Task: estimate the RPBE ΔSCF on r²SCAN+rVV10 geometries result for a surface Al atom (bonded to 6 Ru and 3 Al, and to 2 C of the adsorbate; 0.3 Å below the adsorbate-free surface's top heavy atom) beside reacted HfCp(NMe2)3 (split into C11H22HfN3 (on Al and Ru) and H (on Ru)) on bare RuAl(110) (coverage 1.00 per nm²) (remark: its lab check passed, but had no case like this; its calibration, in a metal, may not carry over; other products may be lower).
Answer: Fermi-referenced Al 2p3/2 XPS binding energy calibrated to a single measured peak 72.01 eV

Q: What does HSE06 ΔSCF on r²SCAN geometries give for P on Se's site next to interstitial H in 2H-WSe2 (space group P63/mmc) (2H polytype, at the measured lattice, charge 0, atom: P with 1 H at 1.41 Å, 3 W at 2.38 Å and 1 Se at 3.05 Å, part of the defect) (remark: such values missed their lab check, which had only other elements)?
A: The ΔEB(P 2p) relative to P_Se (q = -1) is 1.76 eV.

Task: estimate the rev-vdW-DF2 result for C₆H₆ adsorbed on Ru(101̄5) (lateral cell area: 1.69 nm²) (remark: at best metastable in rev-vdW-DF2; a forced packing, past saturation).
Answer: eΦ at an adsorbate coverage of 3.5 per nm² 3.44 eV and mean atoms-in-molecules (Bader) net charge per adsorbate at 3.5 per square nanometre -0.43 e

Task: estimate the r²SCAN result for a Zn atom (with a share of the trapped electrons; neighbours O at 2.03, 2.04 and 2.13 Å; nearest metal Ga at 2.56 Å; 1.8 Å from the defect) at an O vacancy (charge 0; the missing O was bonded to 1 In, 1 Ga and 1 Zn; nearest metals Ga at 1.7 Å, Zn at 1.8 Å, In at 2.4 Å, Zn at 3.2 Å and In at 3.4 Å) in amorphous InGaZnO4 (remark: not checked against measurements; a learned potential made the glass; with the core hole its sign may differ).
Answer: initial-state ΔBE(Zn 1s) vs. the Zn mean in the defect-free film 0.57 eV and Zn 1s BE shift (initial state only, same atom, defective minus pristine) 0.67 eV